First-principles data

rhombohedral PbTiO3 (R3m) (+2% uniaxial strain along [0001]) was studied in GGA-PBEsol, where its mean transverse strain equals -0.308 %.

rhombohedral ScYO3 (R3c) was studied in PW91, where its formation energy equals -3.67 eV per atom.

Within GGA-PBEsol, orthorhombic B4N3P (Pmm2) (+1.2% uniaxial strain along [010]) is found to have a lattice constant a of 2.712 Å, a lattice constant b of 5.575 Å, a lattice constant c of 3.834 Å, a density of 3.330 g/cm³, a mean distance to the nearest neighbour of 1.634 Å and a shortest distance from N to its first shell of neighbours of 1.573 Å.

Within GGA-PBEsol, monoclinic NbMo2CrN4 (P2/m) (+2.25% uniaxial strain along [100]) is found to have a lattice constant a of 4.980 Å, a lattice constant b of 2.809 Å, a lattice constant c of 5.530 Å, a density of 8.433 g/cm³, a mean distance to the nearest neighbour of 2.120 Å and a shortest distance from Mo to its first shell of neighbours of 2.131 Å.